Task: estimate the r²SCAN+rVV10 result for Si3S4 (C2).
Answer: ΔEf -0.61 eV atom⁻¹

Q: What does r²SCAN give for Ta2Nb2C3 (C2/m)?
A: The calculated energy gap is 0.00 eV.

Q: What does r²SCAN give for monoclinic Ga2MgGeO6 (P21/c, no. 14)?
A: The ΔEf is -2.19 eV atom⁻¹.

Q: What does r²SCAN give for LuOsPd (P3m1)?
A: The ΔEf is -0.57 eV atom⁻¹.

Task: estimate the r²SCAN+rVV10 result for trigonal Rh2OS2 (P-3c1, no. 165).
Answer: V/N 14.2 Å^3/atom

Q: What does r²SCAN give for triclinic Zn4CO (P1, no. 1)?
A: The ΔEf is -0.46 eV atom⁻¹.

Q: What does r²SCAN+U give for monoclinic TcOsMnLiO6 (C2, no. 5)?
A: The net magnetization is 0.50 μB per atom.

Task: estimate the r²SCAN result for trigonal barium tantalum oxide (Ba5Ta4O15) (P-3m1, no. 164).
Answer: theoretical density 7.94 g/cm^3, signed distance to the hull of all other phases (positive above) -41 meV/atom and cohesion energy 6.84 eV atom⁻¹

Q: What does r²SCAN give for triclinic indium tantalum fluoride (InTaF3) (P1, no. 1)?
A: The ΔEf is -2.47 eV atom⁻¹.

Task: estimate the HSE result for rhombohedral Cs2Fe2HfO11P2 (R32, no. 155).
Answer: largest site-resolved magnetic moment 3.67 μ_B, magnetization 0.00 T and energy gain of the FM state over the most stable alternative spin configuration -314 meV per magnetic atom

Task: estimate the r²SCAN result for monoclinic intermetallic BaV3Rh5 (P21/m, no. 11) (remark: the magnetic order is undecided).
Answer: largest site-resolved magnetic moment 1.00 μ_B, magnetization 0.12 T, absolute value of the spin polarization at EF 19 % and energy gain of the FM state over the most stable alternative spin configuration 2 meV per magnetic atom

Task: estimate the r²SCAN result for hexagonal tantalum tungsten beryllium boride (Ta3WBe5B3) (P-6m2, no. 187).
Answer: V/N 10.0 Å^3/atom

Task: estimate the r²SCAN+rVV10 result for monoclinic scandium thiophosphate (ScPS4) (P21/c, no. 14).
Answer: theoretical density 2.36 g/cm^3, signed distance to the hull of all other phases (positive above) 27 meV/atom and cohesion energy 4.41 eV atom⁻¹

Q: What does r²SCAN give for hexagonal iridium monoboride (IrB) (P-6m2, no. 187)?
A: The ΔEf is -0.21 eV atom⁻¹.

Q: What does r²SCANh give for hexagonal intermetallic SrHgSn (P63mc, no. 186)?
A: The V/N is 29.1 Å^3/atom.

Q: What does r²SCAN+rVV10 give for La3RhS6 (Pmc21) (no spin)?
A: The theoretical density is 5.35 g/cm^3 and the cohesion energy is 5.74 eV atom⁻¹.

Task: estimate the r²SCAN+U result for the (0001) surface of AlCrO3 (R-3).
Answer: surface formation energy 1.83 J/m2

Task: estimate the r²SCAN result for the (310) surface of Mn5BeB2 (I4/mcm).
Answer: surface formation energy 2.50 J/m2

Task: estimate the r²SCAN result for triclinic ruthenium copper silicide (RuCu3Si3) (P1, no. 1).
Answer: V/N 12.9 Å^3/atom

Q: What does r²SCAN give for monoclinic gadolinium copper oxide (GdCu3O3) (P2/c, no. 13)?
A: The V/N is 13.9 Å^3/atom.

Task: estimate the r²SCAN result for Na3TbHfO5 (P-1).
Answer: ΔEf -2.91 eV atom⁻¹

Task: estimate the r²SCAN+rVV10 result for trigonal metaboric acid (HBO2) (P32, no. 145).
Answer: net magnetization 0.00 μB per atom

Q: What does r²SCAN give for tetragonal intermetallic LaVMn2 (P4/nmm, no. 129)?
A: The V/N is 19.7 Å^3/atom.

Task: estimate the r²SCAN result for tetragonal intermetallic ScPtZn2 (P4/mmm, no. 123).
Answer: net magnetization 0.00 μB per atom